Simulation summary

Crystal & Symmetry & Case & Theory & Remark & Result \\
\hline
HCoOCl & P63mc & (11-20) surface, 8.2 Å film & DFT (r2SCAN) & - & theoretical band-gap energy 1.34 eV \\
ZnAuAg3 & Cm & - & DFT (r2SCAN) & - & mean density of states in a window of roughly ±0.4 eV centred on E$_{F}$ 0.264 states/eV per atom \\
TaMoN$_{2}$(11$\bar{2}$0) surface & P$\bar{6}$m2 & 7.2 Å film & DFT (r2SCAN) & - & specific surface energy 2.73 J/m2 \\
Sc$_{3}$Cu$_{4}$Sn$_{2}$ & P31m & iron-on-copper substitution (Fe$_\text{Cu}$) (9-fold site), 1 in 12 & DFT (r2SCAN) & - & substitutional energy 1.13 eV \\
Sr4NiPd3In4 & Pm & - & DFT-PBEsol & - & mean density of states in a window of roughly ±0.4 eV centred on E$_{F}$ 0.556 states/eV per atom; excess enthalpy over a mechanical mixture of Pnma SrPdIn and Pnma SrNiIn 0.790 meV per atom \\
In$_{3}$Te$_{4}$ & R$\bar{3}$m & palladium-on-indium substitution (Pd$_\text{In}$) (site 1 of 2), 1 in 12 & rVV10 & - & mean density of states in a window of roughly ±0.4 eV centred on E$_{F}$ 0.393 states/eV per atom \\
HgZnSSe(11$\bar{2}$0) surface & R3m & 8.1 Å film & DFT-PBEsol & - & specific surface energy 0.19 J/m2 \\
Zr4MnRh3 & P4/mmm & Ta substituting for Zr (8-fold site), 1 in 16 & BEEF-vdW & doubtful: it includes the strain energy of another functional's geometry & substitutional energy 1.11 eV \\
LiCrCoIO$_{6}$ & R3 & - & TASK & - & highest spin magnetic moment among all atomic sites 3.021 μ_B \\
Sn$_{4}$GeSi$_{9}$ & Cm & - & DFT (r2SCAN) & - & lattice constant a 7.038 angstrom; length of lattice vector b 4.063 angstrom; c 23.70 angstrom \\
ScPdCuSn & F$\bar{4}$3m & - & DFT-PBEsol & - & stiffness matrix element C44 67.46 GPa; Hill-averaged Poisson ratio 0.384 \\
PdCu$_{6}$ & R$\bar{3}$m & silver-on-copper substitution (Ag$_\text{Cu}$) (site 3 of 3), 1 in 24 & PET-OMat-S (machine-learned potential) & - & substitutional energy 0.22 eV \\
BaMgH$_{4}$ & Cmcm & gallium-on-magnesium substitution (Ga$_\text{Mg}$), 1 in 8 & WC & - & theoretical largest gap near E$_{F}$ 1.556 eV; theoretical E$_{gap}$ (HOMO-LUMO) 0.000 eV \\
HfNb$_{3}$WC$_{5}$ & R3m & titanium-on-hafnium substitution (Ti$_\text{Hf}$), 1 in 4 & r2SCAN+D3(BJ)-ATM+SOC & doubtful: the cells may differ in a second way, such as a distortion that only some of them made, so their differences needn't come from the stated change & mean density of states in a window of roughly ±0.4 eV centred on E$_{F}$ 0.323 states/eV per atom \\
SrNb$_{2}$V$_{2}$O$_{11}$ & Cm & zirconium-on-vanadium substitution (Zr$_\text{V}$) (site 1 of 2), 1 in 4 & r2SCAN+D3(BJ) & - & total spin moment per cell 1 μ_B; highest spin magnetic moment among all atomic sites 0.365 μ_B \\
NiAs-type magnesium telluride(11$\bar{2}$0) surface & P6$_{3}$/mmc & 10.5 Å film & DFT-PBEsol & - & specific surface energy 0.52 J/m2 \\